- reactant complex of the gas-phase ligand exchange RhCl3 + Si(CH3)3(N(CH3)2) → Rh(N(CH3)2)Cl2 + SiCl(CH3)3, singlet: PW6B95-D3(BJ)//ωB97X-D3(BJ) (remark: not checked against measurements; a ground state's spin is unsure) enthalpy at 298 K relative to the separated reactants -176.5 kJ/mol